DFT results

Crystal; System; Theory; Remark; Result
Zn2SiO4 (amorphous); reaction Zn-O + HCl → Zn-Cl + H-O of one molecule with one Zn-O bond, in the reaction product, at one Zn–O bond (2.04 Å) selected for a low-lying transition state, attacked Zn with 5 O neighbours, leaving O with 1 Si and 2 Zn neighbours at 104° and 125° to the bond; r2SCAN+rVV10; "a learned potential made the glass; other bonds change too; the molecule falls apart with no barrier"; "atoms-in-molecules (AIM) charge on the Zn undergoing attack 1.35 e; q_Bader(leaving O) -1.44 e; net Bader charge on the reacting molecule's Cl -0.64 e; Bader charge q(H) of the transferred atom 0.62 e"
amorphous ZnSnO3; reaction Zn-O + H2 → Zn-H + H-O of one molecule with one Zn-O bond, at one 1.99 Å bond picked as typical, with the attacked Zn bonded to 4 O, and the leaving O to 4 Zn at angles of 90°, 109° and 113° to the bond, before the molecule comes; r2SCAN+rVV10; a learned potential made the glass; "atoms-in-molecules (AIM) charge on the Zn undergoing attack 1.31 e; q_Bader(leaving O) -1.25 e"